* initially clean monoclinic HfO2(-111) with 3.1 O per nm² each replaced by 2 Br, periodic surface cell, 1.31 nm² in area: RPBE//r2SCAN+rVV10 E_vac(modified) − E_vac(unmodified), each relative to the potential deep in the slab 1.12 eV
* hydroxylated wurtzite ZnO(0001) bearing 5.6 μ-OH per nm², after Cl replaced 3.7 OH per nm², periodic surface cell, 1.08 nm² in area: HSE06//r2SCAN+rVV10 (remark: the polar slab has an unscreened field) E_vac(modified) − E_vac(unmodified), each relative to the potential deep in the slab 2.46 eV
* hydroxylated rutile SnO2(110), with 4.7 terminal OH and 4.7 bridging OH per nm², after adsorbing 4.7 HCl per nm², periodic surface cell, 1.29 nm² in area: rev-vdW-DF2//r2SCAN+rVV10 (remark: sensitive to the slab's thickness) E_vac(modified) − E_vac(unmodified), each relative to the potential deep in the slab 0.60 eV
* GaN(0001), with OH on three in four of the top Ga atoms and H2O on the rest, after replacing 8.6 OH per nm² by F, 1.05 nm² cell: HSE06//r2SCAN+rVV10 (remark: the polar slab has an unscreened field; the starting surface has a lower form) E_vac(modified) − E_vac(unmodified), each relative to the potential deep in the slab 1.78 eV
* hydroxyl-covered (111) facet of bixbyite-structured In2O3 carrying 3.4 bridged OH groups per square nanometer, after taking up 1.1 HF per square nanometer, periodic surface cell, 1.78 nm² in area: RPBE//r2SCAN+rVV10 (remark: a rebuilt layer, which a real surface needn't reach) E_vac(modified) − E_vac(unmodified), each relative to the potential deep in the slab 0.60 eV
* initially bare α-Al2O3(0001), after replacing 2.9 O per nm² by 2 F each, 1.37 nm² cell: RPBE//r2SCAN+rVV10 E_vac(modified) − E_vac(unmodified), each relative to the potential deep in the slab 0.90 eV
* hydroxylated β-Ga2O3(010) surface (5.8 terminal OH nm⁻², 5.8 bridging OH nm⁻²) after substitution of Br for 2.9 OH nm⁻², periodic surface cell, 1.37 nm² in area: r2SCAN+rVV10 E_vac(modified) − E_vac(unmodified), each relative to the potential deep in the slab 0.91 eV
* (101) surface of α-cristobalite SiO2 with 4.9 single silanols per nm², after replacing 2.5 OH per nm² with F, periodic surface cell, 1.63 nm² in area: RPBE//r2SCAN+rVV10 E_vac(modified) − E_vac(unmodified), each relative to the potential deep in the slab 0.39 eV
* AlN(10-10), with one NH2 on each top Al and one H on each top N, after adsorbing 6.5 HF per nm², periodic surface cell, 0.93 nm² in area: HSE06//r2SCAN+rVV10 E_vac(modified) − E_vac(unmodified), each relative to the potential deep in the slab 0.02 eV
* rearranged hydroxylated (OH-terminated) hexagonal La2O3(0001) surface at an adsorbed HF coverage of 3.3 nm⁻², periodic surface cell, 1.20 nm² in area: r2SCAN+rVV10 (remark: a rebuilt layer, which a real surface needn't reach) E_vac(modified) − E_vac(unmodified), each relative to the potential deep in the slab 0.37 eV
* β-Si3N4(0001) with 6.0 NH2 per nm² and 6.0 NH per nm², after exchanging 2.0 NH2 per nm² for Br, periodic surface cell, 1.50 nm² in area: HSE06//r2SCAN+rVV10 E_vac(modified) − E_vac(unmodified), each relative to the potential deep in the slab 0.96 eV
* mixed H/F-terminated Si(111), made from the one-H-per-top-Si-atom surface by replacing 7.8 H per nm² with F, periodic surface cell, 1.15 nm² in area: RPBE//r2SCAN+rVV10 (remark: r2SCAN+rVV10 missed its lab check on level shifts) E_vac(modified) − E_vac(unmodified), each relative to the potential deep in the slab 1.79 eV